crystal & symmetry & case & functional & c-axis κ$_{lat}$ at 300 K from first-principles Boltzmann transport (r²SCAN) [W/m·K] \\
\hline
Rb$_4$Mg$_3$Hg$_3$Te$_8$ & I222 & temperature: 300 & r2SCAN+rVV10 & 0.24 \\